Calculated properties

compound; space group; method; remark; formation energy referenced to the Pm-3m phases of Ni₃In and Co₃In [meV per atom]
Co₃Ni₃In₂; Fmmm, no. 69; HSE; doubtful: it includes the strain energy of another functional's geometry; 33.05